DFT results

monoclinic Cd$_2$Si$_2$PAs$_3$ [C2, No. 5]
functional: HISS+SOC
electron effective mass: 0.31 electron masses

rhombohedral caesium hexafluoroosmate(V) [R$\bar{3}$m, No. 166]
functional: DFT-r2SCAN
largest spin moment on one atom: 1.675 μB